DFT-HSE06 gives an N atom (bonded to 3 Ga at 1.92 to 1.94 Å; 0.0 Å from the defect's centre; 1.2 Å into the GaN from the interface at the N face (000-1) of GaN) at an N dangling bond (backed by three Ga) (charge 0; spin moment 1 μB; 1.2 Å into the GaN from the interface at the N face (000-1) of GaN) in a stack of Al$_{2}$SiO$_{5}$ on (0001)-oriented GaN (remark: one small model of the interface) a ground-state intrinsic atomic orbital charge q$_{IAO}$ of N of -0.57 e. DFT-HSE06 predicts that an N atom (bonded to 3 Ga at 1.87 to 1.94 Å and 1 Ge at 2.03 Å; bonded to the added Ge; 1.6 Å into the GaN from the interface at the Ga face (0001) of GaN) at a Ga dangling bond (backed by three N) with Ge in place of the Ga (charge 0; 0.4 Å into the GaN from the interface at the Ga face (0001) of GaN) in a stack of SiO$_{2}$ on polar GaN surfaces (remark: one small model of the interface) has a ground-state intrinsic atomic orbital charge q$_{IAO}$ of N of -0.87 e. DFT-HSE06 gives an N atom (bonded to 3 Si at 1.67 to 1.79 Å; 3.3 Å from the defect's centre; 4.1 Å into the amorphous Si3N4 from the interface) at a Si dangling bond (backed by three N) with B in place of the Si (charge 0; 6.6 Å into the amorphous Si3N4 from the interface) in a stack of SiO$_{2}$ with an underlying Si$_{3}$N$_{4}$ layer (remark: one small model of the interface) a ground-state intrinsic atomic orbital charge q$_{IAO}$ of N of -1.12 e.